formula & space group & case & theory & remark & result \\
\hline
LiAgMgSiSe3Te & P1 & - & MACE-MPA-0 (machine-learned potential) & without LO-TO splitting & highest zone-center phonon frequency 378 cm-1 \\
hafnium disilicide & P6$_4$22 & at the lattice parameters of TaSi$_2$ & PBEsol+SOC & - & density of states within about 0.2 eV of the Fermi level 0.355 states/eV per atom \\
W$_2$Ru$_5$Cu & Amm2 & - & DFT-PBEsol & - & bulk modulus 320 GPa \\
RaIn$_2$Br$_6$ & R3 & - & HSE06+D3(BJ) & doubtful & hole mass (harmonic mean over directions) 2.820 m_e \\
potassium peroxodicarbonate & R$\bar{3}$c & - & SevenNet-0 (machine-learned potential) & - & formation energy -1.5 eV/atom \\
Ba$_2$SrSc & P4mm & - & DFT-PBEsol & - & bulk modulus 14 GPa \\
YAlSi & P$\bar{6}$m2 & - & DFT-r2SCAN & - & density of states within about 0.2 eV of the Fermi level 0.147 states/eV per atom; Drude plasma energy (mean over directions) 2.050 eV; resistivity times mean free path, ρλ (mean over directions) 65.25 10⁻¹⁶ Ω m²; resistivity times mean free path, ρλ (in the basal plane) 62.69 10⁻¹⁶ Ω m²; mean Fermi velocity 4.614 10⁵ m/s \\
Cu2InSb2 & P-3m1 & - & DFT-PBEsol & - & bulk modulus 63 GPa \\